Simulation summary

- GaYCO (space group P63mc, #186): r2SCAN heat of formation -1.55 eV atom⁻¹
- Ni2Zr2Y (space group I4/mmm, #139): PBEsol heat of formation -0.25 eV atom⁻¹
- PtLaGe3 (space group I4mm, #107), +3% strain along the [001] axis, no transverse cell relaxation: MGGAC DOS near E_F (about ±0.2 eV) 0.243 states/eV per atom
- ZnAgAu2Ti2Mg2 (space group P-4m2, #115): HSE06 calculated E_g 0.00 eV
- TaGe (space group P213, #198): r2SCAN-L DOS near E_F (about ±0.2 eV) 0.309 states/eV per atom
- arsenopyrite-type FeAsTe: N12 V/N 16.8 Å^3/atom
- ordered BeSn0.5Ge0.5As2 (space group I-4, #82): PBEsol (remark: doubtful) static ε_r 14.9
- Pt2Hf3 (space group P-3m1, #164): r2SCAN density ρ 14.61 g/cc, mean NN distance 2.737 Å, a 4.507 Å, unit cell dimension c 5.982 Å, mean first-shell distance ⟨R⟩ for the Hf site 3.032 Å
- Au3Zr2Al (space group P4/mmm, #123), lattice parameters set to MgZr2Au3 values: PBEsol mean NN distance 2.864 Å, average distance from the Al site to its 12 nearest neighbors 2.851 Å
- ordered Mo0.75W0.25N (space group P-6m2, #187), uniaxial strain ∥ [11-20]: -1.6%: PBEsol DOS near E_F (about ±0.2 eV) 0.511 states/eV per atom, elastic strain energy 4.519 meV/atom, uniaxial stress (+ tensile, − compressive) -9.397 GPa
- MgCd5Zn4Sn2 (space group I4/mmm): PET-OMAD-S (machine-learned potential) K_0 61 GPa
- antiperovskite Co4N, biaxially strained by -1.5% in the (111) plane: r2SCAN V/N 10.1 Å^3/atom